Compound & Space group & Case & Functional & Result & observed \\
\hline
tetragonal pentatantalum trisilicide & - & - & r²SCAN & phonon-limited resistivity at 300 K 74 μΩ cm & resistivity 108 μΩ cm \\
ThZr$_2$Fe$_9$(10$\bar{1}$4) surface & #166 & - & r²SCAN & surface energy 2.3 J/m2 & - \\
Fe3Co5 & P4/mmm & - & r²SCAN & density 8.49 g/cm³; energy above competing phases 8 meV/atom; cohesive energy 4.86 eV/atom; states at Fermi level 0.57 per eV per atom & - \\
monoclinic Gd$_2$MoO$_6$(42$\bar{1}$) surface & - & - & r2SCAN+rVV10 & surface energy 1.0 J/m2 & - \\
Hf$_5$OsSb$_2$(100) surface & #140 & slab: large & the study of adsorption in BEEF-vdW (on RPBE's structures) & spread of the adsorption energy of O over BEEF-vdW's ensemble 0.36 eV & - \\
SrYPd$_2$ & #123 & - & r2SCAN+rVV10 & density 6.99 g/cm³; energy above competing phases 17 meV/atom; cohesive energy 4.53 eV/atom; states at Fermi level 0.51 per eV per atom & - \\
Ni$_2$Mn$_3$O$_8$ & #12 & - & r2SCAN+U & shear modulus 81 GPa; Young's modulus 207 GPa & - \\
α-germanium & - & Zn$_\text{Ge}$ defect & r2SCAN, against HSE06's band edges & defect's deepest level, from the nearer band edge 0.26 eV & - \\
Y3Al & Pm-3m & (221) surface & r²SCAN & work function 2.9 eV & - \\
ordered Sr$_{0.25}$Ca$_{0.75}$O & #65 & - & r²SCAN & net magnetic moment 0.0 μB/atom & - \\
rock-salt LaN & Fm-3m & (210) surface & r²SCAN & surface energy 0.9 J/m2 & - \\
Y2Zr2N3 & C2/m & - & r²SCAN & lowest plasma frequency of any direction 2.40 eV; highest plasma frequency of any direction 3.07 eV; plasma frequency along a 2.58 eV; plasma frequency along b 3.07 eV; plasma frequency along c 2.46 eV; root-mean-square Fermi velocity 3.65 10⁵ m/s & - \\
β-TaON & P21/c & interstitial C & the study of a defect (r2SCAN, against HSE06's band edges) & defect's formation energy in mid-gap, under the growth that favours it 4.31 eV; interstitial's formation energy in mid-gap, from its element 4.31 eV & - \\
CsPdAs & Immm & - & r²SCAN & volume 30 Å³/atom & - \\
BiCuS & #62 & - & r2SCAN+rVV10 & shear modulus 12 GPa; Young's modulus 35 GPa & - \\
CaPdSi & #14 & - & r²SCAN & formation energy -0.8 eV/atom & - \\
La$_2$NiGa & #11 & - & revTPSS & density 6.96 g/cm³; states at Fermi level 0.95 per eV per atom & - \\
Sc18Mo2TeO36 & P-3 & - & r2SCANh & computed band gap with spin-orbit coupling 3.68 eV; density 4.41 g/cm³; energy above competing phases 8 meV/atom & - \\
KTl$_4$Se$_2$I & #140 & - & r2SCAN+rVV10 & density 7.48 g/cm³; energy above competing phases 19 meV/atom; cohesive energy 2.87 eV/atom & - \\
Ti$_3$Pb & #194 & - & r2SCAN, with faces that a learned potential relaxed and DFT didn't & formation energy of a 5 nm particle, from slabs that a learned potential relaxed and DFT didn't 0.121 eV per atom & - \\
calcium ruthenium trioxide & #62 & - & r²SCAN & formation energy -2.1 eV/atom & - \\
Bi$_2$In$_2$Te$_5$ & #164 & - & vdW-DF-cx & exfoliation energy 26.6 meV/Å²; depth of a free layer's highest filled level below the vacuum's 4.664 eV; net moment of a free layer 0 μB per nm²; computed excess of a free layer's band gap over the crystal's 0.00 eV; step in the vacuum level across a free layer 0.00 eV & - \\
KSi$_2$BO$_6$ & #19 & - & DD-r2SCANH & excess of the least direct gap over the band gap by DD-r2SCANH 0.05 eV & - \\
CuAlTe2 & I-42d & - & r2SCAN+rVV10 & mean electron effective mass 0.41 m_e & - \\
cubic spinel zinc gallate & - & neutral V$_\text{Ga}$ defect & r²SCAN & change of the net moment by a vacancy 1 μB & - \\
MgCr$_2$F$_{12}$ & #148 & - & r2SCAN+rVV10 & bulk modulus 23 GPa & - \\
SrYF$_5$ & #15 & - & r2SCAN+U, at the ground state's structure & estimated depth of Ce³⁺'s 5d level below the conduction band 1.68 eV & - \\
AlB2-type yttrium diboride & #191 & - & r²SCAN & elongation of the equilibrium shape 1.17; flatness of the equilibrium shape 1; mean surface energy of the equilibrium shape 1.84 J/m²; formation energy of a 5 nm particle -0.450 eV per atom; sphericity of the equilibrium shape 0.93 & - \\
Mn$_{23}$B$_6$(111) surface & #225 & - & RPBE & adsorption energy of H by RPBE -0.58 eV; adsorption energy of Cl by RPBE -1.60 eV; adsorption energy of H less that of Cl by RPBE 1.02 eV & - \\
ErZnAsSe(111) surface & #129 & - & r²SCAN & work function 4.8 eV & - \\
low quartz (silica) & - & neutral V$_\text{O}$ defect & r²SCAN & change of the net moment by a vacancy 0.00 μB & - \\
Hf3Cr2Ga6 & Pmmn & - & r²SCAN & formation energy -0.4 eV/atom & - \\